Computed values

With ωB97X-D3(BJ), we obtain for the transition state of the gas-phase oxygen transfer Rh(CH2CHCH2)(CO)2 + N2O → RhO(CH2CHCH2)(CO)2 + N2 (singlet path) a N···O separation in the bond undergoing cleavage of 1.66 Å, a MBO(N–O) for the breaking bond of 0.51, a r_Rh–O (forming bond) of 2.19 Å and a MBO of the forming Rh–O bond of 0.55.